DFT results

compound & symmetry & functional & remark & result \\
\hline
tetragonal MnRh$_{2}$Sb & - & DFT (PBE) & - & magnetic moment 1.1 μB/atom \\
Y-Ag-Sn compound YAgSn & P6$_{3}$mc & the RPA on formation and cohesion (on PBEsol's orbitals) & from white Sn & formation energy by the RPA -0.71 eV per atom \\
RbCrBr$_{3}$ (rubidium chromium bromide) & P6$_{3}$/mmc & DFT (PBE) & - & calculated band gap 0.0 eV \\
Bi$_{2}$GeO$_{4}$F$_{2}$ & I4/mmm & DFT (PBE) & - & magnetic moment 0.0 μB/atom \\
Li$_{3}$TlTiSe$_{4}$ (lithium thallium titanium selenide) & P-43m & HSE06 hybrid DFT & - & calculated least direct gap 3.25 eV \\
Pd$_{3}$Se$_{2}$S$_{4}$ & P2$_{1}$/c & r2SCAN meta-GGA & the crystal is unstable & energy given off on taking up O2 3.06 eV per molecule \\
KMgInAs2 & I-4m2 & HSEsol & - & magnetic moment 0.0 μB/atom \\
L12 In$_{3}$Sc & - & r2SCAN, harmonic & - & lowest optical phonon at Γ (negative if imaginary) by r2SCAN 89 cm⁻¹; highest phonon at Γ without the LO shift by r2SCAN 191 cm⁻¹; lowest phonon among the waves that double the cell (negative if imaginary) by r2SCAN 55 cm⁻¹; most imaginary phonon (negative, or 0 if there is none) by r2SCAN 0 cm⁻¹; top of the phonon spectrum by r2SCAN 197 cm⁻¹; mean phonon frequency by r2SCAN 112 cm⁻¹ \\